Computed values

Q: What does r²SCAN give for SnSiO4 (P-421m) (remark: doubtful: two programs disagree under PBEsol)?
A: The mean κ_lat (T = 300 K) is 15.32 W/(m·K), the in-plane (⊥ c) lattice thermal conductivity at 300 K is 13.64 W/(m·K) and the κl,avg (300 K, no isotope scattering) is 15.71 W/(m·K).

Q: What does PET-MAD-S 1.6 (machine-learned potential) give for Cu5Bi (C2/m)?
A: The Voigt–Reuss–Hill shear modulus is 13.63 GPa, the Young's modulus E in the Hill approximation is 39.07 GPa, the VRH Poisson's ratio is 0.433, the longitudinal sound speed in the polycrystalline material is 3.378 km s⁻¹, the transverse sound velocity vt of the polycrystalline aggregate is 1.160 km s⁻¹ and the elastic Debye temperature θD is 161.5 K.

Q: What does r2SCAN+D3(BJ)-ATM give for SrCaOTe (P6_3mc)?
A: The mean atomic volume is 27.8 Å³ per atom.

Task: estimate the LDA result for BaCuGe (P-6m2).
Answer: mean atomic volume 24.1 Å³ per atom